Calculated properties

Compound & Symmetry & System & Method & Remark & Result \\
\hline
HfZrO4 & Pc, monoclinic & Al_Hf–H_i, polar orthorhombic phase, Hf and Zr in alternate (001) planes, charge -1, spin 1/2, about C1 symmetry, nucleus: O with 2 Hf at 2.03 to 2.16 Å and 1 Zr at 2.12 Å, 3.52 Å from the atom with the most spin & DD-PBE0 on HSE06 geometries & this charge is never the stable one & isotropic hyperfine interaction with the oxygen-17 nucleus -20.1 MHz; electron–nuclear dipolar coupling constant T for ¹⁷O (A∥ = A_iso + 2T) -3.13 MHz; oxygen-17 quadrupole coupling constant (QCC) 1.70 MHz; N↑ − N↓ in the atom's Voronoi cell 0.047 electrons \\
zircon-type HfSiO4 & - & N_O–Ti_Hf, charge 0, spin 1/2, about Cs symmetry, nucleus: Si with 3 O at 1.62 to 1.63 Å and 1 N at 1.73 Å, 1.73 Å from the atom with the most spin & DFT-HSE06 & - & N↑ − N↓ in the atom's Voronoi cell 0.015 electrons; local s-channel spin population (PAW-sphere projection) -0.004 electrons; spin-up minus spin-down p occupation in the atom's PAW sphere -0.004 electrons; N_d↑ − N_d↓ in the atom's PAW sphere 0.009 electrons \\
N vacancy with added F near the SiO2/GaN(1-100) interface & - & GaN side of interface 1, d = 0.5 Å & HISS & one site in one model; not checked against measurements & BE w.r.t. free F atom (positive = bound, E_F at GaN CB edge) 4.92 eV \\
the aqueous reaction SiH3(NH2) + H2O → SiH2(OH)(NH2) + H2 & - & undissociated molecules at 1 mol/L in pure water, no explicit solvent & ωB97M-V/SMD//B3LYP-D4 & checked against only a few measurements & G(products) − G(reactants) at 25 °C -82.0 kJ mol⁻¹; change in electronic energy on reaction -68.1 kJ mol⁻¹ \\
reaction Ru(acac)2(CO)2* → Ru(CH3C(O)CHC(CH2)O)(acac)(CO)2* + H* on Ru(0001) precovered with 5.0 O per nm² & - & 1.59 nm² cell, acac: acetylacetonate & RPBE//rev-vdW-DF2 & the reactant is unbound in this method, so this means little & E_a from the adsorbed reactant 0.20 eV \\
third transition state in the aqueous cleavage of the Sn-O bond of Sn(CH3)(OH)2-OSn(OH)2CH3 (a cluster model of a tin-oxo resist) by H2O2 (keeping its O-O bond) & - & 3 further explicit waters, etchant at 1 mol/L, a path on which the metal first binds the new group; at this point: Sn-O breaks & ωB97M-V/SMD//B3LYP-D4 & - & Sn–O(leaving group) Wiberg bond index 0.06 \\
second intermediate species in hydrolytic Si–N bond scission aided by NH3 in Si(NH2)2F-N(SiH3)2 (a molecular model of silicon nitride) in aqueous medium & - & 3 further explicit waters, etchant at 1 mol/L, associative path; at this point: adduct & B3LYP-D4/C-PCM & - & distance between the central Si and the leaving N 1.779 angstrom; new-bond length d(Si–O) 1.792 angstrom; angle of the new bond relative to the bond to the leaving group 94 degrees \\
amorphous In-Zn oxide (In:Zn = 1:2) & - & Zn atom (bonded to 4 O; 3.79 Å from the defect) at interstitial H (charge -1; as H on metal; nearest metals Zn at 1.8 Å, In at 2.0 Å, Zn at 2.8 Å, Zn at 3.0 Å and In at 3.0 Å) & LAK on r2SCAN geometries & such values missed their lab check; a learned potential made the glass; usually not the lowest form at this charge & ⁶⁷Zn quadrupole coupling constant (C_Q) -12.9 MHz \\
3C-SiC & F-43m & Mo on Si's site, 3C polytype, charge +1, spin 1/2, about D2d symmetry, nucleus: Mo with 4 C at 1.98 Å, part of the defect and with the most spin & DFT-HSE06 & transition-metal guests' couplings missed their lab check; the orbital term is left out, and may be large & ⁹⁵Mo principal hyperfine coupling constant of smallest magnitude 27.9 MHz; intermediate-magnitude principal value of the ⁹⁵Mo hyperfine tensor 27.9 MHz; ⁹⁵Mo hyperfine A-tensor eigenvalue with the largest absolute value 111 MHz; ⁹⁵Mo isotropic HFCC due to spin polarization of the core electrons 15.7 MHz \\
anatase TiO2 & - & vanadium-for-titanium substitution, charge 0, spin 1/2, about Cs symmetry, nucleus: O with 1 V at 1.77 Å and 2 Ti at 2.05 to 2.07 Å, 1.77 Å from the atom with the most spin & PBEsol on HSE06 geometries & - & isotropic hyperfine interaction with the oxygen-17 nucleus 4.55 MHz; electron–nuclear dipolar coupling constant T for ¹⁷O (A∥ = A_iso + 2T) 1.13 MHz; oxygen-17 quadrupole coupling constant (QCC) -1.31 MHz; N↑ − N↓ in the atom's Voronoi cell -0.027 electrons \\
the reaction CH2NH2* → CHNH2* + H* on Al-terminated D023-ZrAl3(110) & - & - & RPBE//rev-vdW-DF2 & not checked against measurements & reaction energy for separately adsorbed reactants and products 1.07 eV \\
gaseous SbCl2(OEt) & - & name: dichloro(ethoxo)antimony & binary-encounter-Bethe (BEB) theory on G0W0 levels//ωB97X-D3(BJ) & not checked against measurements & incident electron energy at maximum ionization cross section 70 eV \\